Simulation summary

PBEsol run on amorphous SiO2 with 4.1 OH per nm², band of the bend of OH bonded to Si (mixed with the motion of the slab's own bonds; Si-O stretch of OH bonded to Si; one mode per cell) at the reacting site before the step O-H* + SiMe3(OEt) → O-SiMe3* + EtOH, 1.5 nm² cell (remark: not checked against measurements; one small patch, and a learned potential made the glass; less sure, as it couples to atoms that were held) finished: infrared intensity I⊥ (per cell, field perpendicular to the surface plane) = 67 km/mol